Computed values

With optB88-vdW, we obtain for rhombohedral Al2 As4 In3 Sb1 (space group R3m, rhombohedral) a formation energy of -0.29 eV per atom.
Calculations on orthorhombic Al1 Mo1 (space group Cmmm, orthorhombic) with DFT-HSE06 (remark: doubtful: it includes the strain energy of another functional's geometry) yield a formation energy of -0.15 eV per atom.